Computed values

compound; space group; functional; computed bandgap [eV]
Mg2Hg2SeTe3; Fmm2; GGA-PBE; 0.67